formula & space group & case & measured & functional & remark & result \\
\hline
CH₃-terminated amorphous SiO₂ (4.1 Si-CH₃ nm⁻²) & - & O atom (in a molecule with no bond to the surface; bonded to H and P; donating an H bond to O; one of 2 alike) of intact adsorbed BuPO3H2, adsorbate coverage of 0.69 per nm² & - & HSE06 ΔSCF on r2SCAN+rVV10 geometries & its lab check passed, but had no case like this; one small patch, and a learned potential made the glass & E_B(O 1s) (adsorbate-free surface E_vac = 0, calibrated to one experimental line) 537.83 eV; O 1s binding energy shift relative to the substrate peak 0.55 eV \\
hexagonal Ru & P6₃/mmc & substitutional Te solute on the Ru site at the (0001) growth fault (I1) & - & RPBE on r2SCAN geometries & not checked against measurements; the reference site may not be converged & segregation energy at the site closest to the fault plane (negative = bound) -0.537 eV \\
O at an interstitial site in low-density amorphous InGaZnO₄, ρ = 4.75 g cm⁻³ & - & - & - & r²SCAN & a learned potential made the glass; not checked against measurements, and a related check on crystals missed & σ[ε(0/-2)], site-to-site 0.16 eV; RMS deviation of E(0/-2) − E_V from its site average 0.24 eV \\
Si & - & molybdenum interstitial defect, total spin moment of 1 μB in the +1 charge state and 0 μB in the 0 charge state & Si (Fd-3m): defect level above the valence band = 0.28 eV (for Mo, donor, interstitial, activation energy), defect level above the valence band = 0.28 eV (for Mo, donor, interstitial) & r²SCAN & this method missed its lab check & (+/0) level relative to the valence band maximum 0.08 eV; (+/0) level's depth below the conduction band minimum 0.70 eV \\
amorphous oxide with a metal composition of In:Ga:Zn = 1:1:2 & - & Zn atom (bonded to 4 O at 1.93 to 2.09 Å) (the lower in coupling of 2 such), melt-quench model no. 6, without defects & - & r²SCAN & such values missed their lab check; a learned potential made the glass & ⁶⁷Zn quadrupole coupling C_Q (eQV_zz/h) 18.3 MHz; EFG tensor asymmetry 0.37 \\
β-Si₃N₄ & - & titanium interstitial defect, charge +1, spin 3/2, about S6 symmetry, nucleus: Si with 4 N at 1.72 to 1.76 Å, 3.47 Å from the atom with the most spin, mean of 6 alike & - & HSE06 & the isotropic part lacks core polarization & weakest principal silicon-29 hyperfine coupling -5.96 MHz; intermediate-magnitude principal value of the ²⁹Si hyperfine tensor -6.19 MHz; largest-magnitude principal component of A(²⁹Si) -7.13 MHz \\
La in place of Hf paired with a vacancy of O at the 180° domain wall on (110) in polar orthorhombic (Pca21) Hf0.5Zr0.5O2 & - & with the tetragonal pattern reversed and the polar layers in register, cations ordered in planes that alternate along c, charge +1, defect at (0, 0, 0) and (0.25, -0.25, 0.25) of the non-polar parent's cell, 3-fold O site, one defect per 74 Å² of wall & - & r2SCAN on r2SCAN+rVV10 geometries & not checked against measurements; the defect changes its form as the wall passes; uncorrected for its images' field, which can attract the wall & magnitude of the energy change of the defect from one domain to the other 0.001 eV \\
Zr(OH)₃-NHZr(OH)₃ + OH⁻ reaction in water (Zr–N cleavage, cluster model of an oxidized Zr nitride surface) & - & 1 M etchant, +3 explicit H2O, hydrolytic cleavage & - & B3LYP-D4/C-PCM & this method missed its lab check; rough, as its top isn't a saddle; the metal has fewer neighbors than in many solids, so may react far more easily than its film; the metal may hold too few waters; ωB97M-V's barriers on metals are below measured ones; forms with a further bridge, which can be much lower, were left out & G(top) − G(bottom) at 25 °C for the two points that set the ωB97M-V barrier 38.8 kJ/mol \\
In-substituted AlN in the layered hexagonal phase, kept flat, with In at 16.7% cation-site occupancy & - & Al₄₀In₈N₄₈ SQS supercell, one configuration, coherent with wurtzite (0001) at -2% biaxial strain & - & PBEsol & not checked against measurements & total energy relative to the wurtzite-structure film 628.5 meV per formula unit \\
cubic W & Im-3m & [111] compression with full transverse and shear relaxation & - & r²SCAN & - & small-strain Young's modulus 408 GPa \\
the gas-phase dissociative electron attachment e⁻ + Ge(OH)(dmap) → Ge(OH) + dmap⁻ & - & dmap: 1-dimethylamino-2-propoxo & - & r2SCAN-D4//ωB97X-D3(BJ) & not checked against measurements & reaction threshold energy from thermochemistry at 0 K 2.57 eV \\
N on O's site in amorphous Ga-Zn oxide (Ga:Zn = 1:5) & - & at an O site originally bonded to Ga at 1.81 Å, Zn at 1.86 Å, Zn at 1.92 Å & - & r²SCAN & a learned potential made the glass; not checked against measurements, and a related check on crystals missed; a single hole may be bound too weakly; one site in one model; includes a lasting rearrangement of the glass & effective correlation energy U 0.04 eV \\
neutral He atom interacting with a neutral Tl atom in vacuum & - & state: lowest found, energy reference: free atoms & - & scalar-relativistic CCSD(T) & not checked against measurements & potential energy of interaction with the atoms 0.1 Å apart 9836.2 eV; potential energy of interaction with the atoms 0.125 Å apart 6694.4 eV; potential energy of interaction with the atoms 0.15 Å apart 4758.2 eV; potential energy of interaction with the atoms 0.2 Å apart 2643.7 eV; potential energy of interaction with the atoms 0.25 Å apart 1632.9 eV; potential energy of interaction with the atoms 0.3 Å apart 1084.4 eV \\
a free-standing (11-20) film of 10 cation layers cut from wurtzite (P63mc) AlN & - & with 1 HCl taken up on each face per 27 Å² cell & - & r2SCAN+rVV10 & not checked against measurements; sensitive to the arrangement of H & magnitude of the vacuum potential step across the slab 0.00 eV; ionization energy shift with respect to the bare film (referenced to the bulk band edge, average of both faces) 1.48 eV \\
thermal ALD of Mo on Mo(321) from Mo((CH3)3CN)2(N(CH3)2)2, then B2H6 & - & doses: 10 Pa for 2 s then 100 Pa for 10 s, with 5 s purges & - & a mean-field microkinetic model on optB88-vdW//rev-vdW-DF2 (worse than guessing on published processes) & this model missed its lab check; every site acts as a step edge in the model; the model has no sink for the precursor's carbon, so any that stays limits growth; saturation is unsure, as dense layers rebuild the surface; no growth of Mo, with solid B favoured; that may be false, as this functional puts deposition too far uphill & net growth per cycle of molybdenum at a deposition temperature of 200 °C 0.00 atoms/nm²; net growth per cycle of molybdenum at a deposition temperature of 300 °C 0.00 atoms/nm²; net growth per cycle of molybdenum at a deposition temperature of 400 °C 0.00 atoms/nm² \\
beta-Ga2O3 & C2/m & Sn on Ga's site next to a vacancy of Ga, charge -2, on the Ga site with 4 O at 1.84 to 1.87 Å, atom: O with 2 Ga at 1.83 to 1.93 Å and 1 Sn at 2.06 Å, 1.9 Å from the defect & - & r2SCAN ΔSCF & such values missed their lab check & O 1s BE shift referenced to the same crystallographic site in the pristine host -0.98 eV; O 1s binding energy minus its site-averaged value in the defect-free lattice -0.86 eV; initial-state component of the oxygen 1s XPS chemical shift, referenced to the same crystallographic site in the defect-free host -0.88 eV; final-state contribution to the O 1s core-level shift relative to the same site in the perfect crystal -0.10 eV \\
SiICH₃(a) → CH₃(a) + SiI(a) at the Si-terminated Mo₃Si(110) surface & - & - & - & rev-vdW-DF2 & this method missed its lab check & E_TS − E_IS, with the adsorbed reactant as initial state 1.37 eV \\
cubic Cu & Fm-3m & step running along the [001] direction on the (110) facet, one atomic layer in height, derived from (650) without reconstruction, steps separated by terraces of width 13.9 Å & - & RPBE on rescaled PBEsol geometries & the same calculation in r2SCAN+rVV10 missed its lab check & step energy per repeat unit along the edge 116 meV; step energy per unit length 31.4 meV/Å \\
zincblende SiGe & - & iron interstitial defect, ordered-alloy cell, N↑ − N↓ equivalent to 3 μB with defect charge +1 and 2 μB with defect charge 0 & - & HSE06 & such values missed their lab check & luminescence band width at 0 K for capture of an electron by the defect with charge +1 0.11 eV; emission FWHM at 0 K for hole capture in charge state 0 0.12 eV \\
antipolar orthorhombic (Pbca) HfO2 with Nb on 3.12% of the cation sites and N on 1.56% of the anion sites & - & stress-free, one quasi-random Hf31NbO63N cell & - & r2SCAN+rVV10 & - & effective CN of Nb 5.8; average bond distance of Nb to its bonded neighbors 2.047 Å; effective CN of Hf 6.9; average bond distance of Hf to its bonded neighbors 2.134 Å; effective CN of O 3.5; average bond distance of O to its bonded neighbors 2.132 Å \\
substrate-free HfO₂ film with a thickness of 6 cation layers, cut parallel to the (001) plane of the polar Pca21 crystal & - & c as the polar axis, each termination takes up 1 H₂O per cell of area 26 Å², terminations named for their as-cleaved polarity & - & r2SCAN+rVV10 & not checked against measurements; the film left that phase as it relaxed, and what it became depends on the search & average bond length in cation layer 1 from the positive polar surface 2.091 Å; average bond length in cation layer 2 from the positive polar surface 2.109 Å; average bond length in cation layer 3 from the positive polar surface 2.111 Å; average bond length in cation layer 4 from the positive polar surface 2.111 Å; average bond length in cation layer 5 from the positive polar surface 2.109 Å; average bond length in cation layer 6 from the positive polar surface 2.092 Å \\
N at the Rh(111)/β-Si₃N₄(0001) coincidence interface & - & areal solute density 1/1.56 nm⁻², commensurate 25:3 surface cells, θ = 30°, ε(Si₃N₄) = 2%, 2% & - & PBEsol & the same calculation in r2SCAN missed its lab check; an idealized interface, with no sites tried inside the Si3N4; includes a transfer of charge that parted faces wouldn't have & Rice-Wang change in work of separation per solute atom, solute on the Si₃N₄ fracture surface (negative if embrittling) 0.73 eV \\
transition state of the gas-phase ligand exchange Ti(N(CH3)2)4 + Al(CH3)3 → Ti(N(CH3)2)3(CH3) + Al(N(CH3)2)(CH3)2 & - & singlet PES & - & ωB97X-D3(BJ) & - & length of the Ti-N bond being cleaved 3.59 Å; MBO of the breaking Ti–N bond 0.00; length of the Al-C bond being cleaved 2.47 Å; MBO of the breaking Al–C bond 0.22; incipient Ti–C bond distance 2.18 Å; Mayer bond order of the developing titanium–carbon bond 0.91 \\
surface reaction CH₂NH* → CHNH* + H* on the Al-terminated γ-TiAl(110) surface & - & - & - & r2SCAN+rVV10//rev-vdW-DF2 & not checked against measurements; the slab's lower magnetic state isn't used & ΔE of reaction with adsorbates at infinite separation -0.41 eV \\
amorphous In-Ga-Zn oxide (In:Ga:Zn = 4:2:3) & - & O atom (bonded to 2 In and 1 Zn; 2.94 Å from the defect) at interstitial H (charge -1; as a hydroxyl; nearest metals In at 2.4 Å, In at 2.5 Å, Ga at 2.9 Å, Ga at 2.9 Å and In at 3.1 Å) & - & r²SCAN & such values missed their lab check; a learned potential made the glass; it may ionize in a larger cell; metals trap two of the electrons, and in HSE06 such forms are almost never as stable as charge +1; includes a lasting rearrangement of the glass & nuclear quadrupole coupling constant C_Q of ¹⁷O 5.05 MHz; EFG tensor asymmetry 0.42 \\
orthorhombic AlPt₂ & Pnma & at the r2SCAN equilibrium geometry, lattice constants ordered b < a < c & - & r2SCAN + Boltzmann transport with a constant mean free path & this method missed its lab check; the bands' parts of the mean Hall coefficient nearly cancel, so unequal scattering could change even its sign & n_H(295 K) from the magnitude of the mean Hall coefficient 5.81 ×10²² cm⁻³; μ_H/λ at 295 K (mean free path λ in nm) 0.686 cm² V⁻¹ s⁻¹ \\
cubic Ta & Im-3m & hafnium replacing tantalum at the pure edge (1/2)⟨111⟩ dislocation, 1/2⟨111⟩(110) slip system, dislocation line along ⟨112⟩, one defect every 8.0 Å along the dislocation & - & PBEsol & the same calculation in r2SCAN missed its lab check & defect–dislocation binding energy, positive for attraction 0.52 eV \\
oxidation of the SiGe model compound Ge(SiH₃)₂F–H at the Ge–H bond with HO₂⁻ in aqueous solution & - & 3 more waters included explicitly, 1 mol dm⁻³ etchant, oxidation proceeds stepwise & - & PBE0-D3(BJ)/SMD//B3LYP-D4 & this method missed its lab check; ωB97M-V's barriers for Ge and SiGe are far above those from measured etch rates & ΔG‡ at 25 °C (maximum rise in G from the reactants or any prior minimum) 98.9 kJ/mol; log₁₀(k_TST/s⁻¹) per bond (25 °C, [etchant] = 1 M) -4.5 \\
a-TiO₂ (4.1 OH/nm²) & - & reaction MoO2Cl2 → MoO2Cl* + Cl*, supercell area of 1.46 nm² & - & optB88-vdW//r2SCAN+rVV10 & not checked against measurements; one patch of a glass that a learned potential made & energy change of reaction from isolated reactants to adsorbed products -0.92 eV \\
[CrCl₂(H₂O)₄]⁺(aq) = [CrCl₂(OH)(H₂O)₃](aq) + H⁺(aq) & - & - & - & r2SCAN-D4/SMD//B3LYP-D4 with 12 explicit outer waters & the same calculation in ωB97M-V/SMD missed its lab check; the method's mean absolute error on like measurements is 2.6 log units & acidity constant pK_a at 25 °C 4.1 \\
titanium-doped ZrO₂ in the polar Pca2_1 phase, Ti on 12.5% of cation sites & - & biaxially strained (+2%) (001) film, one Zr₂₈Ti₄O₆₄ special quasi-random supercell, monodomain state, direction 1 the long axis and direction 3 the polar axis, with P measured from fluorite & - & r2SCAN+rVV10 & not checked against measurements; the polar phase is strongly distorted & elastic constant C11 153 GPa; elastic constant C22 324 GPa; elastic constant C33 332 GPa; elastic constant C23 95 GPa; elastic constant C13 32 GPa; elastic constant C12 29 GPa \\
graphite(0001) & - & one impact of a neutral 14 eV Ar atom, incident at 60° from the normal, on a line that passes 1.42 Å from C at the top and 1.17 Å from C at the top, slab at 0 K, depths below the host's highest atom, negative above it & - & r2SCAN molecular dynamics & one trajectory, not a mean & lattice kinetic energy of the slab at time 45.6 fs 0.88 eV; lattice kinetic energy of the slab at time 51.2 fs 1.63 eV; lattice kinetic energy of the slab at time 70.3 fs 1.62 eV; lattice kinetic energy of the slab at time 89.4 fs 2.07 eV; lattice kinetic energy of the slab at time 117.9 fs 1.89 eV; lattice kinetic energy of the slab at time 137 fs 1.55 eV \\